Simulation summary

With rev-vdW-DF2 on r2SCAN+rVV10 geometries, we obtain for the reaction Ga-O + H2O → Ga-OH + H-O of one molecule with one Ga-O bond in InGaZnO4 in non-crystalline form (lowest among the bonds of this kind examined) (remark: barely checked against measurements; a learned potential made the glass; probably about 0.2 eV too low, to judge by coupled cluster on molecules; the search is unsure in glasses with a metal; the molecule may have easier ways to react; a higher saddle may lie on the way) a saddle-point energy (isolated molecule + pristine glass taken as zero) of -0.01 eV.
With r2SCAN+rVV10, we obtain for the reaction Nb-O + H2S → Nb-SH + H-O of one molecule with one Nb-O bond in Nb2O5 in non-crystalline form (attack on the Nb of an NbO5 unit at one 3.39 Å bond chosen for a low saddle point, leaving O shared by 2 Nb at 113° and 134° to that bond) (remark: barely checked against measurements; a learned potential made the glass; other bonds change too; probably about 0.2 eV too low, to judge by coupled cluster on molecules; the search is unsure in glasses with a metal; the attacked bond doesn't fully break; a higher saddle may lie on the way; counted from a lower form of the glass) a saddle-point energy (isolated molecule + pristine glass taken as zero) of -0.08 eV.
Calculations on the etch step (*NH)2(*O)SiF + HF(g) + NH3(g) → (*NH)2SiF2 + *OH + NH3(g) (HF breaking the Si-O back bond, with NH3 as the proton's relay) on amorphous Si2N2O with 1.7 NH2, 3.4 OH and 3.4 NH per nm² (at the Si that starts bonded to F at 1.59, O at 1.64, N at 1.69 and N at 1.71 Å, whose 1.64 Å bond breaks, 1.18 nm² cell) with RPBE//r2SCAN+rVV10 (remark: r2SCAN+rVV10 missed its lab check on barriers; its edge-sharing tetrahedra may be unusually reactive; one patch of a glass that a learned potential made; one site of one small amorphous model; the surface is metastable, as it has a lower form) yield a barrier height relative to the separated reactants of 0.65 eV and a reverse barrier from the adsorbed products of 0.91 eV.
With PBE0-D3(BJ) on r2SCAN+rVV10 geometries, we obtain for the reaction Se-Se + HBr → Se-Br + H-Se of one molecule with one Se-Se bond in amorphous GeSe2 (at one 2.34 Å bond picked as typical, with the attacked Se bonded to 1 Se and 1 Ge, and the leaving Se to 1 Se and 1 Ge at an angle of 102° to the bond) (remark: barely checked against measurements; a learned potential made the glass; probably about 0.2 eV too low, to judge by coupled cluster on molecules; the highest of 2 saddles; the attacked bond doesn't fully break) a saddle-point energy (isolated molecule + pristine glass taken as zero) of 1.42 eV and an E_act with respect to the molecule's most favorable state next to the bond of 2.00 eV.
Calculations on the reaction Ge-Ge + H2S → Ge-SH + H-Ge of one molecule with one Ge-Ge bond in GeSe in non-crystalline form (on average for 3 bonds taken as representative) with r2SCAN+rVV10 (remark: barely checked against measurements; a learned potential made the glass; probably about 0.2 eV too low, to judge by coupled cluster on molecules; many such bonds gave no path; at some sites the attacked bond doesn't fully break; at some sites it includes a lasting rearrangement of the glass) yield a saddle-point energy (isolated molecule + pristine glass taken as zero) of 1.60 eV.
With rev-vdW-DF2 on r2SCAN+rVV10 geometries, we obtain for the reaction Si-O + NH3 → Si-NH2 + H-O of one molecule with one Si-O bond in CaMgSi2O6 in non-crystalline form (reaction at Si in 4-fold O coordination, cleaving a representative 1.68 Å bond to O that is linked to 2 Si and 1 Mg at 96° and 126° to the cleaved bond) (remark: barely checked against measurements; a learned potential made the glass; other bonds change too; probably about 0.2 eV too low, to judge by coupled cluster on molecules; the search is unsure in glasses with a metal; includes a lasting rearrangement of the glass) a saddle-point energy (isolated molecule + pristine glass taken as zero) of 2.09 eV.
Calculations on the reaction Si-O + HBr → Si-Br + H-O of one molecule with one Si-O bond in bond-switch-generated a-SiO2 of normal density (scission of a representative 1.61 Å bond, with 4 O around the attacked silicon and 2 Si subtending 146° at the leaving oxygen) with rev-vdW-DF2 on r2SCAN+rVV10 geometries (remark: barely checked against measurements; the glass is a bond-switching model; probably about 0.2 eV too low, to judge by coupled cluster on molecules; the attacked bond doesn't fully break) yield a saddle-point energy (isolated molecule + pristine glass taken as zero) of 2.13 eV and an E_act with respect to the molecule's most favorable state next to the bond of 0.93 eV.
With r2SCAN on r2SCAN+rVV10 geometries, we obtain for the reaction Ti-O + HCl → Ti-Cl + H-O of one molecule with one Ti-O bond in TiO2 in non-crystalline form (lowest among the bonds of this kind examined) (remark: barely checked against measurements; a learned potential made the glass; probably about 0.2 eV too low, to judge by coupled cluster on molecules; the search is unsure in glasses with a metal; the molecule may have easier ways to react; the attacked bond doesn't fully break) a saddle-point energy (isolated molecule + pristine glass taken as zero) of 0.69 eV.
With r2SCAN on r2SCAN+rVV10 geometries, we obtain for the reaction Si-O + H2 → Si-H + H-O of one molecule with one Si-O bond in amorphous Si4O5N2 (at one 1.69 Å bond picked for a low transition state, with the attacked Si bonded to 3 N and 1 O, and the leaving O to 2 Si at an angle of 94° to the bond) (remark: barely checked against measurements; a learned potential made the glass; other bonds change too; probably about 0.2 eV too low, to judge by coupled cluster on molecules) a saddle-point energy (isolated molecule + pristine glass taken as zero) of 1.63 eV and an E_act with respect to the molecule's most favorable state next to the bond of 1.60 eV.
With rev-vdW-DF2//r2SCAN+rVV10, we obtain for the etch step (*N)2(*NH)Si(OH) + HCOOH(g) → (*N)(*NH)Si(OCHO)(OH) + *NH (HCOOH breaking the Si-N back bond (to *N)) on β-Si3N4(0001) with 6.0 NH2 and 6.0 NH per nm² (1.50 nm² cell) (remark: r2SCAN+rVV10 missed its lab check on barriers; a higher saddle may lie on the way) a barrier height relative to the separated reactants of 1.20 eV.
Calculations on the reaction In-O + NH3 → In-NH2 + H-O of one molecule with one In-O bond in In2O3 in non-crystalline form (one scissile bond of 2.21 Å picked for a low-energy TS, attacked In centre bearing 5 O, departing O bearing 4 In at 86°, 94° and 146° to the scissile bond) with r2SCAN+rVV10 (remark: barely checked against measurements; a learned potential made the glass; other bonds change too; probably about 0.2 eV too low, to judge by coupled cluster on molecules; the search is unsure in glasses with a metal; counted from a lower form of the glass) yield a saddle-point energy (isolated molecule + pristine glass taken as zero) of 0.70 eV.
With rev-vdW-DF2 on r2SCAN+rVV10 geometries, we obtain for the reaction Si-CH3 + H2S → Si-SH + CH4 of one molecule with one Si-CH3 bond in methyl-terminated OSG (SiCOH) with Me/Si = 1.0 (Si22C22O33H66 cell) (one site picked for a low-lying product, d(Si–C) = 1.85 Å, attacked Si bound to 2 O + 2 C, leaving C to 3 H + 1 Si, ∠Si–C–X = 111°, 111°, 112°) (remark: barely checked against measurements; the glass is a bond-switching model; probably about 0.2 eV too low, to judge by coupled cluster on molecules) a saddle-point energy (isolated molecule + pristine glass taken as zero) of 1.96 eV and an E_act with respect to the molecule's most favorable state next to the bond of 2.11 eV.